First-principles data

MS1 run on tetragonal CuRh [I41/amd, no. 141] finished: DOS near EF (about ±0.2 eV) = 1.043 states/eV per atom, mean magnitude of the group velocity on the Fermi surface = 2.533 10⁵ m/s
PET-OMAD-S (machine-learned potential) run on orthorhombic InZnSrSi2 [Imm2, no. 44] finished: E_f = -0.20 eV per atom